Simulation summary

[transition-state theory on optB88-vdW//r2SCAN+rVV10] amorphous SiO2 film surface with an areal OH density of 4.1/nm², reaction O-H* + RuCp2 → O-Ru(C5H5)* + CpH (RuCp2 = bis(cyclopentadienyl)ruthenium) at a full inhibitor layer of bis(dimethylamino)dimethylsilane (bound by SiMe2(NMe2)2 + H* → SiC4H12N* + C2H7N; 2.1 per nm²), less one molecule per cell,, at a gas pressure of 10 Pa, in a 1.45 nm² simulation cell (remark: not checked against measurements; one patch of a glass that a learned potential made; the reference layer relaxed to a lower form; the slab has a lower form; with estimated vibrations): Arrhenius activation energy of the reaction from the adsorbed state at 250 °C = 2.18 eV, log10[k(250 °C)/s⁻¹] for the adsorbed precursor state reacting = -9.4, log10 kr (reverse reaction, kr in s⁻¹) at 250 °C = 4.9, Ea,des of the gaseous product at 250 °C (Arrhenius) = 1.20 eV, log10 k in s⁻¹ for the product desorption step at 250 °C = 6.4, decadic logarithm of the reaction probability per incident molecule at 250 °C = -17.6
[transition-state theory on r2SCAN+rVV10] clean (100) surface of TiN, reaction Ru(dmbd)(CO)3 → Ru(CO)3* + dmbd* (Ru(dmbd)(CO)3 = tricarbonyl(2,3-dimethylbutadiene)ruthenium), at a gas pressure of 10 Pa, in a 1.16 nm² simulation cell (remark: this method missed its lab check on sticking probabilities; from a constrained structure, not a true saddle; with estimated vibrations): Arrhenius activation energy of the reaction from the adsorbed state at 250 °C = 0.72 eV, log10 of the frequency factor for reaction of the adsorbed molecule in s⁻¹ at 250 °C = 13.1, log10[k(250 °C)/s⁻¹] for the adsorbed precursor state reacting = 6.2, log10 kr (reverse reaction, kr in s⁻¹) at 250 °C = -4.1, decadic logarithm of the reaction probability per incident molecule at 250 °C = 0.0
[transition-state theory on ωB97M-V//r2SCAN+rVV10] amorphous Al2O3 film surface with an areal OH density of 7.2/nm², reaction O-H* + Mo(NtBu)2(NMe2)2 → O-Mo(NtBu)2(NMe2)* + HNMe2 (Mo(NtBu)2(NMe2)2 = bis(tert-butylimido)bis(dimethylamido)molybdenum) at a full inhibitor layer of bis(dimethylamino)dimethylsilane (bound by SiMe2(NMe2)2 + H* → SiC4H12N* + C2H7N; 1.8 per nm²), less one molecule per cell,, at a gas pressure of 10 Pa, in a 1.11 nm² simulation cell (remark: not checked against measurements; crowded by its periodic images; from a constrained structure, not a true saddle; one patch of a glass that a learned potential made; the slab has a lower form; the top may be a constrained point on the way into the layer; with estimated vibrations): Arrhenius activation energy of the reaction from the adsorbed state at 250 °C = 0.71 eV, log10[k(250 °C)/s⁻¹] for the adsorbed precursor state reacting = 5.2
[transition-state theory on rev-vdW-DF2//r2SCAN+rVV10] amorphous HfO2 film surface with an areal OH density of 6.7/nm², reaction Hf(NEtMe)4 → HfC12H32N4(H)* (in which the surface's O-H bond parts, with what it took from the surface in brackets; Hf(NEtMe)4 = tetrakis(ethylmethylamido)hafnium) at a full inhibitor layer of butanethiol (bound by BuSH + OH* → C4H9S* + H2O; 3.3 per nm²), at a gas pressure of 10 Pa, in a 1.19 nm² simulation cell (remark: not checked against measurements; from a constrained structure, not a true saddle; one patch of a glass that a learned potential made; the top may be a constrained point on the way into the layer; with estimated vibrations): Arrhenius activation energy of the reaction from the adsorbed state at 250 °C = 0.72 eV, log10[k(250 °C)/s⁻¹] for the adsorbed precursor state reacting = 2.4, log10 kr (reverse reaction, kr in s⁻¹) at 250 °C = 2.0, log10 of the forward rate per site in s⁻¹ at 250 °C, ignoring the reverse reaction = -7.6
[transition-state theory on optB88-vdW//r2SCAN+rVV10] clean tungsten (110) surface, reaction MoCl5 → MoCl4* + Cl* at a full inhibitor layer of butylphosphonic acid (bound by BuPO3H2 → PC4H10O3* + ½ H2; 5.4 per nm²), at a gas pressure of 10 Pa, in a 1.48 nm² simulation cell (remark: not checked against measurements; an unconfirmed saddle; each molecule is taken to wait as the bound ion; the adsorbed precursor is ionized, so this holds only at about one per cell; with estimated vibrations): Arrhenius activation energy of the reaction from the adsorbed state at 400 °C = 1.14 eV, log10[k(400 °C)/s⁻¹] for the adsorbed precursor state reacting = 2.9, log10 of the forward rate per site in s⁻¹ at 400 °C, ignoring the reverse reaction = 2.8
[transition-state theory on rev-vdW-DF2//r2SCAN+rVV10] amorphous TiO2 film surface with an areal OH density of 4.1/nm², reaction O-H* + Ru(tmm)(CO)3 → O-Ru(CO)3(tmm·H)* (Ru(tmm)(CO)3 = tricarbonyl(trimethylenemethane)ruthenium) at a full inhibitor layer of trimethoxy(propyl)silane (bound by Si(nPr)(OMe)3 + H* → SiC5H13O2* + CH4O; 2.0 per nm²), less one molecule per cell,, at a gas pressure of 10 Pa, in a 1.46 nm² simulation cell (remark: not checked against measurements; one patch of a glass that a learned potential made; with estimated vibrations): Arrhenius activation energy of the reaction from the adsorbed state at 250 °C = 1.18 eV, log10[k(250 °C)/s⁻¹] for the adsorbed precursor state reacting = 1.1, log10 kr (reverse reaction, kr in s⁻¹) at 250 °C = 2.5, log10 of the forward rate per site in s⁻¹ at 250 °C, ignoring the reverse reaction = -6.8
[transition-state theory on r2SCAN+rVV10] amorphous Si3N4 with surface densities of 4.3 NH2 and 4.3 NH per nm², reaction N-H* + Mo(NtBu)2(NMe2)2 → N-Mo(NtBu)2(NMe2)* + HNMe2 (Mo(NtBu)2(NMe2)2 = bis(tert-butylimido)bis(dimethylamido)molybdenum) at a full inhibitor layer of acetylacetone (enol) (bound by Hacac + NH2* → C5H7O2* + NH3; 3.4 per nm²), less one molecule per cell,, at a gas pressure of 10 Pa, in a 1.16 nm² simulation cell (remark: not checked against measurements; crowded by its periodic images; from a constrained structure, not a true saddle; its edge-sharing tetrahedra may be unusually reactive; one patch of a glass that a learned potential made; the slab has a lower form; with estimated vibrations): Arrhenius activation energy of the reaction from the adsorbed state at 250 °C = 3.18 eV, log10 of the frequency factor for reaction of the adsorbed molecule in s⁻¹ at 250 °C = 10.7, log10[k(250 °C)/s⁻¹] for the adsorbed precursor state reacting = -20.0
[transition-state theory on optB88-vdW//r2SCAN+rVV10] clean copper (111) surface, reaction aniline → NHPh* + H* (by N-H scission), at a gas pressure of 10 Pa, in a 0.88 nm² simulation cell (remark: r2SCAN+rVV10 missed its lab check on sticking probabilities): Arrhenius activation energy of the reaction from the adsorbed state at 250 °C = 1.32 eV, log10[k(250 °C)/s⁻¹] for the adsorbed precursor state reacting = -0.2, log10 kr (reverse reaction, kr in s⁻¹) at 250 °C = 5.0, decadic logarithm of the reaction probability per incident molecule at 250 °C = -9.1
[transition-state theory on HSE06-D3(BJ)//r2SCAN+rVV10] wurtzite CoO(0001) with 5.7 bridging OH per nm² (a model of cobalt's native oxide), reaction MoO2Cl2 → MoO2Cl* + Cl*, 1.40 nm² cell, gas at 10 Pa (remark: r2SCAN+rVV10 missed its lab check on sticking probabilities; includes a rearrangement of the surface; other bonds change too): Arrhenius activation energy of the reaction from the adsorbed state at 250 °C = 0.52 eV, log10[k(250 °C)/s⁻¹] for the adsorbed precursor state reacting = 7.9, log10 of the forward rate per site in s⁻¹ at 250 °C, ignoring the reverse reaction = 4.2
[transition-state theory on rev-vdW-DF2//r2SCAN+rVV10] bare Ru(0001), reaction [C4H10O3P]H* + HfCp(NMe2)3 → [C4H10O3P]Hf(C5H5)(NMe2)2* + HNMe2 (HfCp(NMe2)3 = (cyclopentadienyl)tris(dimethylamido)hafnium) at a full inhibitor layer of butylphosphonic acid (bound by BuPO3H2 → PC4H10O3* + ½ H2; 5.7 per nm²), 1.57 nm² cell, gas at 10 Pa (remark: not checked against measurements; from a constrained structure, not a true saddle; its electronic state is in doubt; the reference layer relaxed to a lower form; with estimated vibrations): Arrhenius activation energy of the reaction from the adsorbed state at 250 °C = 6.41 eV, log10[k(250 °C)/s⁻¹] for the adsorbed precursor state reacting = -53.4, decadic logarithm of the reaction probability per incident molecule at 250 °C = -67.1
[transition-state theory on optB88-vdW//r2SCAN+rVV10] clean molybdenum (110) surface, reaction Mo(PhEt)2 → C16H19Mo* + H* (by C-H scission; Mo(PhEt)2 = bis(ethylbenzene)molybdenum) at a full inhibitor layer of acetic acid (bound by AcOH → C2H3O* + O* + ½ H2; 3.9 per nm²), less one molecule per cell,, at a gas pressure of 10 Pa, in a 1.54 nm² simulation cell (remark: not checked against measurements; an unconfirmed saddle; the adsorbed precursor is ionized, so this holds only at about one per cell; the inhibitors move aside, over an unknown barrier; with estimated vibrations): Arrhenius activation energy of the reaction from the adsorbed state at 250 °C = 0.15 eV, log10[k(250 °C)/s⁻¹] for the adsorbed precursor state reacting = 11.0
[transition-state theory on optB88-vdW//r2SCAN+rVV10] amorphous Ta2O5 film surface with an areal OH density of 4.7/nm², reaction [C2H5O]* + HfCl4 → Cl* + [C2H5O]HfCl3 at a full inhibitor layer of ethanol (bound by EtOH + OH* → C2H5O* + H2O; 4.7 per nm²), at a gas pressure of 10 Pa, in a 1.27 nm² simulation cell (remark: not checked against measurements; from a constrained structure, not a true saddle; one patch of a glass that a learned potential made; the products lie above the transition state; the slab has a lower form; the top may be a constrained point on the way into the layer; with estimated vibrations): Arrhenius activation energy of the reaction from the adsorbed state at 250 °C = 0.24 eV, log10[k(250 °C)/s⁻¹] for the adsorbed precursor state reacting = 9.8, decadic logarithm of the reaction probability per incident molecule at 250 °C = -2.2
[transition-state theory on r2SCAN+rVV10] AlN(0001) with its topmost Al atoms 75% NH2-capped and 25% NH3-capped, following MoCl5 chemisorption via N-H* + MoCl5 → N-MoCl4* + HCl, reaction MoCl4* + H2 → MoHCl3* + HCl, at a gas pressure of 10 Pa, in a 1.00 nm² simulation cell (remark: not checked against measurements; the polar slab has an unscreened field; the precursor's own reaction is doubtful): Arrhenius activation energy of the reaction from the adsorbed state at 250 °C = 1.29 eV, log10 of the frequency factor for reaction of the adsorbed molecule in s⁻¹ at 250 °C = 10.2, log10[k(250 °C)/s⁻¹] for the adsorbed precursor state reacting = -2.3, log10 kr (reverse reaction, kr in s⁻¹) at 250 °C = 6.1, Ea,des of the gaseous product at 250 °C (Arrhenius) = 0.40 eV, log₁₀ of the Arrhenius prefactor for desorption of the gaseous reaction product, in s⁻¹, at 250 °C = 15.1
[transition-state theory on optB88-vdW//r2SCAN+rVV10] clean iridium (111) surface, reaction MoCl5 → MoCl4* + Cl*, at a gas pressure of 10 Pa, in a 1.02 nm² simulation cell (remark: r2SCAN+rVV10 missed its lab check on sticking probabilities): Arrhenius activation energy of the reaction from the adsorbed state at 250 °C = 0.18 eV, log10[k(250 °C)/s⁻¹] for the adsorbed precursor state reacting = 11.1, log10 kr (reverse reaction, kr in s⁻¹) at 250 °C = 9.4, log10 of the forward rate per site in s⁻¹ at 250 °C, ignoring the reverse reaction = 4.1
[transition-state theory on optB88-vdW//r2SCAN+rVV10] bare Pt(111), reaction [C5H7O2]* + Ru(tmm)(CO)3 → [C5H7O2]Ru(tmm)(CO)2* + CO (Ru(tmm)(CO)3 = tricarbonyl(trimethylenemethane)ruthenium) at a full inhibitor layer of acetylacetone (enol) (bound by Hacac → C5H7O2* + ½ H2; 2.4 per nm²), 1.67 nm² cell, gas at 10 Pa (remark: not checked against measurements; an unconfirmed saddle; with estimated vibrations): Arrhenius activation energy of the reaction from the adsorbed state at 250 °C = 1.71 eV, log10[k(250 °C)/s⁻¹] for the adsorbed precursor state reacting = -4.7, log10 kr (reverse reaction, kr in s⁻¹) at 250 °C = 8.7, decadic logarithm of the reaction probability per incident molecule at 250 °C = -15.7
[transition-state theory on optB88-vdW//r2SCAN+rVV10] amorphous Si2N2O (1.7 NH2/nm², 3.4 OH/nm², 3.4 NH/nm²), reaction O-H* + RuO4 → O-RuO3(OH)*, at a gas pressure of 10 Pa, in a 1.18 nm² simulation cell (remark: r2SCAN+rVV10 missed its lab check on sticking probabilities; an electron probably moves on adsorption; its edge-sharing tetrahedra may be unusually reactive; one patch of a glass that a learned potential made; the slab has a lower form): Arrhenius activation energy of the reaction from the adsorbed state at 250 °C = 0.91 eV, log10[k(250 °C)/s⁻¹] for the adsorbed precursor state reacting = 3.0, log10 of the forward rate per site in s⁻¹ at 250 °C, ignoring the reverse reaction = -3.6